Mo self-diffusion along the Σ5 (310)[001] symmetric tilt grain boundary in bcc Mo | DFT-r2SCAN (remark: this method missed its lab check) | molybdenum vacancy migration barrier in the [001] direction: 1.25 eV | molybdenum vacancy migration barrier in the [1-30] direction: 1.36 eV | activation energy for Mo self-interstitial migration along [001]: 0.08 eV | activation energy for Mo self-interstitial migration along [1-30]: 1.05 eV
V_O defect in amorphous InGaZnO<sub>4</sub> with a low density of 5.24 g/cm³, 168-atom sample no. 7, Fermi level at the conduction band minimum, against ½O2 | DFT-HSE06 (remark: a learned potential made the glass; not checked against measurements; corrected for the glass's own relaxation; a lower path may be missing) | E<sub>form</sub>,min + E<sub>mig</sub> (long-range), charge +2: 3.98 eV
wurtzite AlN (P63mc), Ge on Al's site, charge +1, atom: N with 1 Ge at 1.87 Å and 3 Al at 1.92 to 1.94 Å, 1.9 Å from the defect | r2SCAN ΔSCF (remark: such values missed their lab check) | change in nitrogen 1s binding energy from its perfect-crystal value: 1.22 eV | initial-state contribution to the N 1s core-level shift relative to the perfect crystal: 1.40 eV | final-state relaxation contribution to the N 1s BE shift from the perfect-lattice value: -0.18 eV
CrB-type SrGe (Cmcm), r2SCAN structure, axes c < a < b | PBEsol + Boltzmann transport with a constant relaxation time (remark: the same calculation in r2SCAN missed its lab check on Hall coefficients for a constant mean free path; so anisotropic that a polycrystal's value can lie far from the mean) | ordinary R<sub>H</sub> (B ∥ a, B → 0, 295 K): -6.77 ×10⁻¹⁰ m³/C | 295 K ordinary Hall coeff. (low field, B along b, − for electrons, + for holes): 11.4 ×10⁻¹⁰ m³/C | normal Hall coefficient at 295 K in a weak magnetic field parallel to c (negative for n-type conduction): -9.16 ×10⁻¹⁰ m³/C | ordinary Hall coefficient R<sub>0</sub> in the weak-field limit at 295 K, averaged over directions (negative for electron-like carriers): -1.51 ×10⁻¹⁰ m³/C
NHNH on Ru(0001) | rev-vdW-DF2 (remark: this method missed its lab check) | adsorption energy, with more negative values meaning stronger binding: -2.61 eV | ΔE<sub>f</sub> [NH<sub>3</sub>(g)/H<sub>2</sub>(g) reference]: 0.63 eV
In-doped zinc-blende AlN (25% of cations replaced), stress-free, one quasi-random Al36In12N48 cell | DFT-r2SCAN (remark: not checked against measurements) | relative energy with respect to the wurtzite phase: 37.5 meV per formula unit
bare anatase TiO<sub>2</sub>(101) after fluorine-for-oxygen substitution (3.4 O nm⁻² replaced, F:O exchange ratio 2:1), removal of one surface atom as TiF4(g), 1.16 nm² cell | HSE06//r2SCAN+rVV10 (remark: not checked against measurements; an upper bound) | minimum removal energy over the sites sampled, any ligands coming from the surface: 2.75 eV
α-cristobalite SiO<sub>2</sub>(101) slab with single (Q3) silanols at a coverage of 4.9 nm⁻², C atom (in C12H29HfN3; bonded to 2 H, N and C; one of 5 alike) of the adsorbed product of the step O-Hf(NEt2)3* + H → O-Hf(NEt2)2(NEtCHMe)* + H2 (earlier: Hf(NEt2)4 binds at O-H and loses NEt2 as HNEt2), coverage 0.61 per nm² | HSE06 ΔSCF on r2SCAN+rVV10 geometries (remark: its lab check passed, but had no case like this; the product may have lower forms) | binding energy E<sub>b</sub> of the carbon 1s level with respect to the vacuum level of the surface without adsorbates (calibrated to one measured line): 290.76 eV
amorphous Al<sub>2</sub>O<sub>3</sub> at zero adsorbate coverage, reaction Al* + SiCl4(g) → [1 Si in Al's place, with 1 Cl adsorbed]* + AlCl3(g) at a top Al atom (originally bonded to 3 O), 1.11 nm² cell | rev-vdW-DF2//r2SCAN+rVV10 (remark: not checked against measurements; one patch of a glass that a learned potential made) | ΔE<sub>rxn</sub> of the conversion: -1.26 eV
gaseous RhOBr, name: bromooxorhodium | B2GP-PLYP-D3(BJ)//ωB97X-D3(BJ) | quintet-state electronic energy with respect to the triplet state: 0.80 eV
MgO (Fm-3m), Ce on Mg's site, charge +2, no free-carrier scattering, 1e20 defects/cm³ | HSE06 (partly with r2SCAN force constants) + T-matrix and Boltzmann transport (remark: the same calculation in r2SCAN missed its lab check on dopants that give free carriers; the defect's scattering is probably a little low) | relative reduction in κ<sub>ph</sub> (300 K): 36 % | defect contribution to the thermal resistivity at 300 K: 10 m K/kW
amorphous phase of In-Ga-Zn-O with 2:1:1 cation stoichiometry, O atom (bonded to 1 In, 1 Ga and 1 Zn; 2.92 Å from the defect) at interstitial H (charge +1; as a hydroxyl; nearest metals Zn at 2.5 Å, In at 2.5 Å, In at 2.6 Å, Ga at 2.7 Å and In at 3.1 Å) | HSE06 on r2SCAN geometries (remark: such values missed their lab check; a learned potential made the glass) | electric quadrupole coupling constant C_Q of the O-17 nucleus: 4.19 MHz